sphalerite-type CdTe by PBEsol → v_L (polycrystal) 3.228 km s⁻¹, S-wave velocity of the polycrystalline material 1.559 km s⁻¹, Θ_D (elastic) 160.5 K [lab value: longitudinal speed of sound = 3.08 km/s, transverse speed of sound = 1.7 km/s (zincblende, 300 K), Debye temperature = 160 K (zincblende, calorimetric, low-temperature limit)]
Y₃PbS₄ (Pm3̄m) by LDA → v_L (polycrystal) 5.123 km s⁻¹, S-wave velocity of the polycrystalline material 2.776 km s⁻¹, Θ_D (elastic) 333.8 K
In3BP4 (P-43m) by PBEsol → v_L (polycrystal) 5.398 km s⁻¹, S-wave velocity of the polycrystalline material 2.954 km s⁻¹, Θ_D (elastic) 354.5 K
zinc-blende InP, +2% equibiaxial strain in (110) by PBEsol → v_L (polycrystal) 4.662 km s⁻¹, S-wave velocity of the polycrystalline material 2.616 km s⁻¹, Θ_D (elastic) 292.2 K [lab value: unstrained InP (F-43m): longitudinal speed of sound = 5.13 km/s, Debye temperature = 321 K; unstrained InP (zincblende, F-43m): transverse speed of sound = 3.1 km/s (300 K)]